At the HSE06 + spin-orbit coupling level, the Ge0.9375Si0.0625–Ge0.4375Si0.5625 heterointerface, (001) orientation, at the in-plane lattice constant of Ge shows a conduction-band edge of Ge0.4375Si0.5625 above that of Ge0.9375Si0.0625 of -0.399 eV, a valence-band edge of Ge0.9375Si0.0625 above that of Ge0.4375Si0.5625 of 0.278 eV, a computed bandgap of Ge0.9375Si0.0625 of 0.760 eV and a computed bandgap of Ge0.4375Si0.5625 of 0.640 eV.
At the HSE06 + spin-orbit coupling level, the In0.3125Al0.375Ga0.3125As–Al0.125Ga0.875As0.375Sb0.625 heterointerface, (001) orientation, at the in-plane lattice constant of InP shows a conduction-band edge of Al0.125Ga0.875As0.375Sb0.625 above that of In0.3125Al0.375Ga0.3125As of 0.270 eV, a valence-band edge of In0.3125Al0.375Ga0.3125As above that of Al0.125Ga0.875As0.375Sb0.625 of -0.626 eV, a computed bandgap of In0.3125Al0.375Ga0.3125As of 1.184 eV and a computed bandgap of Al0.125Ga0.875As0.375Sb0.625 of 0.828 eV.
According to HSE06 + spin-orbit coupling, the Al0.8125In0.1875Sb–InAs heterointerface, (001) orientation, at the in-plane lattice constant of Al0.8125In0.1875Sb has a conduction-band edge of InAs above that of Al0.8125In0.1875Sb of -1.542 eV, a valence-band edge of Al0.8125In0.1875Sb above that of InAs of 0.121 eV, a computed bandgap of Al0.8125In0.1875Sb of 1.482 eV and a computed bandgap of InAs of 0.061 eV.
At the HSE06 + spin-orbit coupling level, the Ga0.75Al0.25Sb–Ga0.9375In0.0625Sb heterointerface, (001) orientation, at the in-plane lattice constant of GaSb shows a conduction-band edge of Ga0.9375In0.0625Sb above that of Ga0.75Al0.25Sb of -0.246 eV, a valence-band edge of Ga0.75Al0.25Sb above that of Ga0.9375In0.0625Sb of -0.134 eV, a computed bandgap of Ga0.75Al0.25Sb of 0.880 eV and a computed bandgap of Ga0.9375In0.0625Sb of 0.499 eV.
At the HSE06 + spin-orbit coupling level, the Ga0.0625In0.9375P–AlAs heterointerface, (001) orientation, at the in-plane lattice constant of Ga0.0625In0.9375P shows a conduction-band edge of AlAs above that of Ga0.0625In0.9375P of 0.323 eV, a valence-band edge of Ga0.0625In0.9375P above that of AlAs of -0.052 eV, a computed bandgap of Ga0.0625In0.9375P of 1.412 eV and a computed bandgap of AlAs of 1.683 eV.
At the HSE06 + spin-orbit coupling level, the AlAs–Al0.375Ga0.625As0.6875Sb0.3125 heterointerface, (001) orientation, at the in-plane lattice constant of In0.5625Al0.4375P shows a conduction-band edge of Al0.375Ga0.625As0.6875Sb0.3125 above that of AlAs of 0.251 eV, a valence-band edge of AlAs above that of Al0.375Ga0.625As0.6875Sb0.3125 of -0.822 eV, a computed bandgap of AlAs of 1.939 eV and a computed bandgap of Al0.375Ga0.625As0.6875Sb0.3125 of 1.367 eV.
According to HSE06 + spin-orbit coupling, the Al0.9375Ga0.0625As0.875Sb0.125–Al0.1875Ga0.8125As0.75Sb0.25 heterointerface, (001) orientation, at the in-plane lattice constant of GaAs has a conduction-band edge of Al0.1875Ga0.8125As0.75Sb0.25 above that of Al0.9375Ga0.0625As0.875Sb0.125 of 0.129 eV, a valence-band edge of Al0.9375Ga0.0625As0.875Sb0.125 above that of Al0.1875Ga0.8125As0.75Sb0.25 of -0.563 eV, a computed bandgap of Al0.9375Ga0.0625As0.875Sb0.125 of 1.624 eV and a computed bandgap of Al0.1875Ga0.8125As0.75Sb0.25 of 1.190 eV.
According to HSE06 + spin-orbit coupling, the In0.9375Ga0.0625As0.1875P0.8125–Ga0.125In0.875P heterointerface, (110) orientation, at the in-plane lattice constant of InP has a conduction-band edge of Ga0.125In0.875P above that of In0.9375Ga0.0625As0.1875P0.8125 of 0.034 eV, a valence-band edge of In0.9375Ga0.0625As0.1875P0.8125 above that of Ga0.125In0.875P of 0.082 eV, a computed bandgap of In0.9375Ga0.0625As0.1875P0.8125 of 1.197 eV and a computed bandgap of Ga0.125In0.875P of 1.314 eV.
According to HSE06 + spin-orbit coupling, the Ga0.9375In0.0625As–Al0.3125In0.6875P heterointerface, (001) orientation, at the in-plane lattice constant of GaAs has a conduction-band edge of Al0.3125In0.6875P above that of Ga0.9375In0.0625As of 0.374 eV, a valence-band edge of Ga0.9375In0.0625As above that of Al0.3125In0.6875P of 0.572 eV, a computed bandgap of Ga0.9375In0.0625As of 1.191 eV and a computed bandgap of Al0.3125In0.6875P of 2.137 eV.
According to a dielectric-dependent hybrid + spin-orbit coupling, CaHfO3/K0.5Ag0.5TaO3 on CaHfO3(001) (remark: this method failed a lab check: barrier for electrons) has a conduction-band edge of K0.5Ag0.5TaO3 above that of CaHfO3 of -2.565 eV.
At the HSE06 + spin-orbit coupling level, the In0.3125Al0.125Ga0.5625P–GaAs heterointerface, (001) orientation, at the in-plane lattice constant of GaAs shows a conduction-band edge of GaAs above that of In0.3125Al0.125Ga0.5625P of -0.266 eV, a valence-band edge of In0.3125Al0.125Ga0.5625P above that of GaAs of -0.453 eV, a computed bandgap of In0.3125Al0.125Ga0.5625P of 2.023 eV and a computed bandgap of GaAs of 1.304 eV.
According to a dielectric-dependent hybrid + spin-orbit coupling, the Bi0.5La0.5LuO3–BaSnO3 heterointerface, (001) orientation, at the in-plane lattice constant of LaScO3 (remark: this method failed a lab check: barrier for electrons) has a conduction-band edge of BaSnO3 above that of Bi0.5La0.5LuO3 of -2.271 eV.
At the a dielectric-dependent hybrid + spin-orbit coupling level, LaScO3/La0.5Y0.5Al0.5Lu0.5O3 on La0.5Y0.5Al0.5Lu0.5O3(001) (remark: this method failed a lab check: barrier for electrons) shows a conduction-band edge of La0.5Y0.5Al0.5Lu0.5O3 above that of LaScO3 of 0.708 eV.
At the a dielectric-dependent hybrid + spin-orbit coupling level, the β-Ga1.25Al0.75O3–β-Ga2O3 heterointerface, (010) orientation, at the in-plane lattice constant of β-Al0.75In0.25GaO3 shows a conduction-band edge of β-Ga2O3 above that of β-Ga1.25Al0.75O3 of -0.753 eV, a computed bandgap of β-Ga1.25Al0.75O3 of 5.786 eV and a computed bandgap of β-Ga2O3 of 5.050 eV.
At the HSE06 + spin-orbit coupling level, In0.9375Al0.0625As0.4375P0.5625/In0.5Al0.5As0.5Sb0.5 on GaAs0.125Sb0.875(001) shows a conduction-band edge of In0.5Al0.5As0.5Sb0.5 above that of In0.9375Al0.0625As0.4375P0.5625 of 0.565 eV, a valence-band edge of In0.9375Al0.0625As0.4375P0.5625 above that of In0.5Al0.5As0.5Sb0.5 of -0.361 eV, a computed bandgap of In0.9375Al0.0625As0.4375P0.5625 of 0.846 eV and a computed bandgap of In0.5Al0.5As0.5Sb0.5 of 1.049 eV.
According to HSE06 + spin-orbit coupling, the In0.1875Al0.625Ga0.1875Sb–GaSb heterointerface, (001) orientation, at the in-plane lattice constant of GaSb has a conduction-band edge of GaSb above that of In0.1875Al0.625Ga0.1875Sb of -0.425 eV, a valence-band edge of In0.1875Al0.625Ga0.1875Sb above that of GaSb of -0.210 eV, a computed bandgap of In0.1875Al0.625Ga0.1875Sb of 1.224 eV and a computed bandgap of GaSb of 0.589 eV.
According to a dielectric-dependent hybrid + spin-orbit coupling, the β-Ga1.75Al0.25O3–β-Ga1.25Al0.75O3 heterointerface, (−201) orientation, at the in-plane lattice constant of β-Ga1.75Al0.25O3 has a conduction-band edge of β-Ga1.25Al0.75O3 above that of β-Ga1.75Al0.25O3 of 0.407 eV, a computed bandgap of β-Ga1.75Al0.25O3 of 5.306 eV and a computed bandgap of β-Ga1.25Al0.75O3 of 5.817 eV.
At the a dielectric-dependent hybrid + spin-orbit coupling level, the BaTiO3–K0.5Ag0.5Ta0.5Nb0.5O3 heterointerface, (001) orientation, at the in-plane lattice constant of K0.5Ag0.5Ta0.5Nb0.5O3 (remark: this method failed a lab check: barrier for electrons) shows a conduction-band edge of K0.5Ag0.5Ta0.5Nb0.5O3 above that of BaTiO3 of -0.088 eV.
According to HSE06 + spin-orbit coupling, Al0.3125Ga0.6875As/In0.0625Al0.9375As on Al0.25Ga0.75As(001) has a conduction-band edge of In0.0625Al0.9375As above that of Al0.3125Ga0.6875As of -0.113 eV, a valence-band edge of Al0.3125Ga0.6875As above that of In0.0625Al0.9375As of 0.328 eV, a computed bandgap of Al0.3125Ga0.6875As of 1.714 eV and a computed bandgap of In0.0625Al0.9375As of 1.929 eV.
At the a dielectric-dependent hybrid + spin-orbit coupling level, the SrGe0.5Zr0.5O3–AgNb0.75Ta0.25O3 heterointerface, (001) orientation, at the in-plane lattice constant of AgNb0.75Ta0.25O3 (remark: this method failed a lab check: barrier for electrons) shows a conduction-band edge of AgNb0.75Ta0.25O3 above that of SrGe0.5Zr0.5O3 of -3.202 eV.
According to HSE06 + spin-orbit coupling, Hg0.3125Mg0.6875Se/MgS0.1875Se0.5625Te0.25 on InP(110) has a conduction-band edge of MgS0.1875Se0.5625Te0.25 above that of Hg0.3125Mg0.6875Se of 1.045 eV, a valence-band edge of Hg0.3125Mg0.6875Se above that of MgS0.1875Se0.5625Te0.25 of -0.002 eV, a computed bandgap of Hg0.3125Mg0.6875Se of 1.898 eV and a computed bandgap of MgS0.1875Se0.5625Te0.25 of 2.942 eV.
At the a dielectric-dependent hybrid + spin-orbit coupling level, the SrTi0.25Zr0.75O3–PbHfO3 heterointerface, (001) orientation, at the in-plane lattice constant of LaInO3 (remark: this method failed a lab check: barrier for electrons) shows a conduction-band edge of PbHfO3 above that of SrTi0.25Zr0.75O3 of -0.371 eV.
At the HSE06 + spin-orbit coupling level, the CdTe–Zn0.3125Cd0.125Mg0.5625Te heterointerface, (001) orientation, at the in-plane lattice constant of CdTe shows a conduction-band edge of Zn0.3125Cd0.125Mg0.5625Te above that of CdTe of 0.632 eV, a valence-band edge of CdTe above that of Zn0.3125Cd0.125Mg0.5625Te of 0.286 eV, a computed bandgap of CdTe of 1.266 eV and a computed bandgap of Zn0.3125Cd0.125Mg0.5625Te of 2.185 eV.
According to a dielectric-dependent hybrid + spin-orbit coupling, the Sr0.5Ba0.5ZrO3–Ca0.5Ba0.5HfO3 heterointerface, (001) orientation, at the in-plane lattice constant of Sr0.5Ba0.5ZrO3 (remark: this method failed a lab check: barrier for electrons) has a conduction-band edge of Ca0.5Ba0.5HfO3 above that of Sr0.5Ba0.5ZrO3 of 0.487 eV.